First-principles data

We ran optPBE-vdW on the tetragonal TiNi₂Si₃ (101) surface in I4/mmm, #139 (thickness t = 7.3 Å) (remark: doubtful: it includes the strain energy of another functional's geometry) and found that its surface energy is 1.86 J/m2.
When the tetragonal ZrCoPt₂ (100) surface in I4/mmm, #139 (thickness t = 5.8 Å) is calculated with HSE06 hybrid DFT, the calculated band gap is 0.00 eV.
We ran r2SCAN meta-GGA on tetragonal ZrTi₃PdAu in I4/mmm, #139 and found that its volume is 17.5 Å³/atom.
We ran HSE06 hybrid DFT on the (100) surface of PuOCl in P4/nmm (7.9 Å film) (remark: doubtful) and found that its calculated band gap is 2.66 eV.
When the orthorhombic Ir₂Si (010) surface in Pnma, #62 (thickness t = 4.0 Å) is calculated with DFT (PBEsol), the density of states within about 0.2 eV of the Fermi level is 1.063 states/eV per atom.
We ran r2SCAN meta-GGA on a lead dopant on an indium site in trigonal InSnSb in P3m1, #156 (1/9 substitution) and found that its lattice constant a is 4.326 Å, its lattice constant c is 5.524 Å, its mean distance from the doped site to its 6 nearest neighbours is 3.189 Å and its change in volume per atom is 0.590 %.
When tetragonal CrTaC₂ in P4/mmm, #123 is calculated with r2SCAN+SOC, the calculated band gap is 0.00 eV.
We ran r2SCAN meta-GGA on a silver dopant on a gold site in orthorhombic V₅Au in Cmmm, #65 (1/4 substitution) and found that its lattice constant a is 4.424 Å, its lattice constant b is 12.27 Å, its lattice constant c is 3.058 Å, its mean distance from the doped site to its 14 nearest neighbours is 2.831 Å and its change in volume per atom is 0.057 %.
We ran PET-OMat-S (machine-learned potential) on CoPtPdNi in I-4m2 and found that its volume is 13.3 Å³/atom.
When ScNbP in Pnma is calculated with DFT (PBEsol), the lattice constant a is 6.847 Å, the lattice constant b is 3.542 Å, the lattice constant c is 8.209 Å, the density is 5.633 g/cm³, the mean distance to the nearest neighbour is 2.582 Å and the shortest distance between two atoms is 2.524 Å.
When the monoclinic CsCuAs (010) surface in C2/m, #12 (thickness t = 4.1 Å) is calculated with DFT (PBEsol), the electron affinity is 2.76 eV.
We ran PBEsol+SOC on NdSF in P4/nmm and found that its largest spin moment on one atom is 2.835 μB and its largest orbital moment on one atom, in size is 1.843 μB.
We ran r2SCAN meta-GGA on cubic TaTcIrAl in F-43m, #216 and found that its volume is 14.9 Å³/atom.
We ran rev-vdW-DF2 on a film, in (10-10) orientation, of YPt₂Ga (ca. 11 Å thick, in the ordered crystal's own setting) and found that its density of states within about 0.2 eV of the Fermi level is 0.484 states/eV per atom.
We ran DFT-LDA on a zinc dopant on a copper site in tetragonal AuCuIn in I4mm, #107 (1/9 substitution) (remark: doubtful: it includes the strain energy of another functional's geometry) and found that its substitution energy is -0.12 eV.
We ran HSE06 hybrid DFT on a film, in (001) orientation, of TiGe (~9 Å thick, outermost Ti replaced by Hf) and found that its calculated band gap is 0.00 eV.